| Compound | System | Theory | Remark | Result |
|---|---|---|---|---|
| oxygen vacancy (V_O) in amorphous indium zinc oxide with In:Zn = 1:1 | 162-atom sample no. 4 | HSE | a learned potential made the glass; not checked against measurements; the RPA puts such levels lower in energy | thermodynamic (+2/0) level measured downwards from the conduction band minimum, with the site optimized separately for each charge state -0.33 eV |
| amorphous SiO2 with 4.1 OH/nm² | bis(ethylcyclopentadienyl)ruthenium adsorbed on a full inhibitor layer of CF3COOH (bound by CF3COOH + OH* → C2O2F3* + H2O; 3.4 per nm²), 1.45 nm² cell | optB88-vdW//r2SCAN+rVV10 | not checked against measurements; crowded by its periodic images; one patch of a glass that a learned potential made; the slab has a lower form | molecular adsorption energy, E(surface + molecule) − E(surface) − E(molecule) -0.98 eV |